First-principles data

[DD-PBE0 on HSE06 geometries] zincblende GaAs, selenium–vacancy complex (Se_As–V_Ga), charge 0, spin 1, about Cs symmetry (remark: the ground state is unsure): total net spin on arsenic atoms = 1.67 electrons, total net spin on gallium atoms = 0.31 electrons, total net spin on selenium atoms = 0.02 electrons